## SrYAl<sub>6</sub> in No. 129
r2SCAN results
formation enthalpy: -0.32 eV per atom

## Pd2PtSn3 in P63/mcm
r2SCAN results
formation enthalpy: -0.53 eV per atom

## YScNi in No. 69
PBE results
formation enthalpy: -0.24 eV per atom

## LaPt<sub>2</sub>Ge in No. 63
r2SCAN results
formation enthalpy: -1.09 eV per atom

## Pt<sub>2</sub>PbSn in No. 187
r2SCAN results
formation enthalpy: -0.44 eV per atom

## indium oxychloride in No. 59
HSE06+D3 results
formation enthalpy: -1.54 eV per atom

## MgTeO<sub>4</sub> in No. 30
r2SCAN+rVV10 results
formation enthalpy: -1.82 eV per atom

## TaIr in No. 51
r2SCAN results
formation enthalpy: -0.64 eV per atom

## Ti2Nb2CuZn in Pmma
r2SCAN results
formation enthalpy: -0.09 eV per atom

## zirconium molybdate in No. 31
r2SCAN results
formation enthalpy: -2.53 eV per atom

## Rb<sub>5</sub>GdO<sub>4</sub> in No. 59
r2SCAN results
formation enthalpy: -1.78 eV per atom

## AgGeSb<sub>2</sub>Te<sub>5</sub> in No. 156
r2SCAN+D4 results
formation enthalpy: -0.04 eV per atom